DFT results

DFT (PBEsol) run on (101̄0) PtTe surface [P6₃/mmc], thickness t = 7.3 Å finished: mean distance to the nearest neighbour = 2.742 Å, distance between the film's outermost nuclei = 5.805 Å, shortest distance between two atoms = 2.734 Å
PBE+D3(BJ) run on zinc chloride (ZnCl₂) [R3̄m], nanosheet, 1 layer thick finished: mean distance to the nearest neighbour = 2.472 Å, height between the outermost atoms = 2.763 Å, lattice constant a = 3.551 Å
DFT (PBE) run on WMo2Ni2 [C2/m], (100) surface, 4.0 Å film finished: mean distance to the nearest neighbour = 2.565 Å, distance between the film's outermost nuclei = 2.322 Å, shortest distance between two atoms = 2.556 Å
DFT (PBEsol) run on (112̄0) ordered Cd₀.₅Zn₀.₅Se₀.₅Te₀.₅ surface [P3m1], thickness t = 6.4 Å finished: mean distance to the nearest neighbour = 2.517 Å, distance between the film's outermost nuclei = 4.973 Å, shortest distance between two atoms = 2.394 Å
PBE+D3(BJ) run on Sc₂SeTe₂ [R3̄m], nanosheet, number of layers: 2 finished: mean distance to the nearest neighbour = 2.818 Å, height between the outermost atoms = 16.40 Å, mean spacing of the layers = 9.712 Å
DFT (PBE) run on (110) bcc indium surface, thickness t = 8.1 Å finished: mean distance to the nearest neighbour = 3.254 Å, distance between the film's outermost nuclei = 5.288 Å, shortest distance between two atoms = 3.254 Å
DFT (LDA) run on (100) GeSc₂Se₂Te₂ surface [Imm2], thickness t = 8.3 Å finished: mean distance to the nearest neighbour = 2.634 Å, distance between the film's outermost nuclei = 6.597 Å, shortest distance between two atoms = 2.516 Å
DFT (PBEsol) run on Fe2PtNi [Pmmm], (110) surface, 6.4 Å film finished: mean distance to the nearest neighbour = 2.479 Å, distance between the film's outermost nuclei = 4.285 Å, shortest distance between two atoms = 2.439 Å
DFT (PBEsol) run on (001) WMo₂ surface [Cmcm], thickness t = 4.4 Å finished: mean distance to the nearest neighbour = 2.552 Å, distance between the film's outermost nuclei = 2.104 Å, shortest distance between two atoms = 2.542 Å
DFT (r2SCAN) run on (001) rock-salt silver chloride surface, thickness t = 11.1 Å finished: mean distance to the nearest neighbour = 2.739 Å, distance between the film's outermost nuclei = 8.483 Å, shortest distance between two atoms = 2.712 Å
DFT (PBE) run on (112̄0) Ta₂Nb₂CN₃ surface [P3m1], thickness t = 7.5 Å finished: mean distance to the nearest neighbour = 2.138 Å, distance between the film's outermost nuclei = 5.824 Å, shortest distance between two atoms = 2.023 Å
DFT (PBEsol) run on (112̄0) Ga₂AlP₃ surface [P3m1], thickness t = 3.9 Å finished: mean distance to the nearest neighbour = 2.285 Å, distance between the film's outermost nuclei = 2.354 Å, shortest distance between two atoms = 2.280 Å
DFT (PBEsol) run on 1T-LiTiS2 [P-3m1], (10-10) surface, 8.8 Å film finished: mean distance to the nearest neighbour = 2.398 Å, distance between the film's outermost nuclei = 7.835 Å, shortest distance between two atoms = 2.279 Å
DFT (PBEsol) run on aluminum tantalate (AlTaO₄) [C2/m], (001) surface, thickness t = 6.2 Å finished: mean distance to the nearest neighbour = 1.867 Å, distance between the film's outermost nuclei = 4.604 Å, shortest distance between two atoms = 1.800 Å
DFT (PBEsol) run on (110) TaVWSi₆ surface [I4mm], thickness t = 9.0 Å finished: mean distance to the nearest neighbour = 2.537 Å, distance between the film's outermost nuclei = 7.021 Å, shortest distance between two atoms = 2.424 Å
DFT (PBEsol) run on osmium diantimonide (OsSb₂), thin film exposing the (100) face, roughly 9 Å in thickness, outermost Sb sites occupied by As finished: mean distance to the nearest neighbour = 2.479 Å, height between the outermost atoms = 7.784 Å, distance from a replaced site to the nearest atom of the rest of the film = 2.308 Å
DFT (PBE) run on (0001) beta-tin nitride surface [P6₃/m], thickness t = 3.5 Å finished: mean distance to the nearest neighbour = 2.037 Å, distance between the film's outermost nuclei = 3.038 Å, shortest distance between two atoms = 2.023 Å
DFT (PBEsol) run on (112̄0) HfTaSi₂ surface [R3̄m], thickness t = 3.7 Å finished: mean distance to the nearest neighbour = 2.472 Å, distance between the film's outermost nuclei = 2.418 Å, shortest distance between two atoms = 2.445 Å
DFT (PBEsol) run on (0001) hcp lithium surface [P6₃/mmc], thickness t = 15.0 Å finished: mean distance to the nearest neighbour = 2.985 Å, distance between the film's outermost nuclei = 12.20 Å, shortest distance between two atoms = 2.960 Å
DFT (PBE) run on (110) CsKSnCl₆ surface [F4̄3m], thickness t = 11.2 Å finished: mean distance to the nearest neighbour = 2.700 Å, distance between the film's outermost nuclei = 10.75 Å, shortest distance between two atoms = 2.448 Å
DFT (PBE) run on Co, (0001) film, about 14 Å thick, with Ag for the outermost Co finished: mean distance to the nearest neighbour = 2.453 Å, height between the outermost atoms = 12.89 Å, distance from a replaced site to the nearest atom of the rest of the film = 2.858 Å
DFT (PBE) run on (101̄0) CoNi₂Si₆ surface [P3̄m1], thickness t = 13.2 Å finished: mean distance to the nearest neighbour = 2.298 Å, distance between the film's outermost nuclei = 12.02 Å, shortest distance between two atoms = 2.239 Å
DFT (r2SCAN) run on (112̄0) rhombohedral germanium telluride surface, thickness t = 4.2 Å finished: mean distance to the nearest neighbour = 2.771 Å, distance between the film's outermost nuclei = 2.039 Å, shortest distance between two atoms = 2.771 Å
r2SCAN+D3(BJ) run on Bi₃SbTe₆ [Cm], nanosheet, 1 layer thick finished: mean distance to the nearest neighbour = 3.054 Å, height between the outermost atoms = 7.531 Å, lattice constant a = 4.343 Å, lattice constant b = 7.534 Å
DFT (PBE) run on (100) YCuCoP₂ surface [I4̄m2], thickness t = 3.9 Å finished: mean distance to the nearest neighbour = 2.306 Å, distance between the film's outermost nuclei = 5.228 Å, shortest distance between two atoms = 2.141 Å
DFT (PBE) run on (112̄0) HfZrNbN₃ surface [P3m1], thickness t = 9.6 Å finished: mean distance to the nearest neighbour = 2.143 Å, distance between the film's outermost nuclei = 8.019 Å, shortest distance between two atoms = 2.024 Å
DFT (PBE) run on (100) InTaO₂S₂ surface [Cmmm], thickness t = 13.5 Å finished: mean distance to the nearest neighbour = 2.113 Å, distance between the film's outermost nuclei = 13.27 Å, shortest distance between two atoms = 1.840 Å
DFT (PBE) run on (001) MnP-type zirconium monotelluride surface, thickness t = 10.6 Å finished: mean distance to the nearest neighbour = 2.881 Å, distance between the film's outermost nuclei = 9.927 Å, shortest distance between two atoms = 2.837 Å
DFT (PBE) run on bismuth (Bi), thin film exposing the (112̄0) face, roughly 12 Å in thickness, outermost Bi sites occupied by In finished: mean distance to the nearest neighbour = 3.087 Å, height between the outermost atoms = 8.582 Å, distance from a replaced site to the nearest atom of the rest of the film = 3.088 Å
DFT (PBEsol) run on (001) PdSeS surface [P2₁/c], thickness t = 5.6 Å finished: mean distance to the nearest neighbour = 2.236 Å, distance between the film's outermost nuclei = 4.732 Å, shortest distance between two atoms = 2.028 Å
DFT (LDA) run on NiCo2Ge2 [P3m1], (11-20) surface, 3.8 Å film finished: mean distance to the nearest neighbour = 2.330 Å, distance between the film's outermost nuclei = 2.221 Å, shortest distance between two atoms = 2.308 Å
DFT (PBE) run on (110) zinc-blende aluminum phosphide surface, thickness t = 7.8 Å finished: mean distance to the nearest neighbour = 2.349 Å, distance between the film's outermost nuclei = 6.236 Å, shortest distance between two atoms = 2.339 Å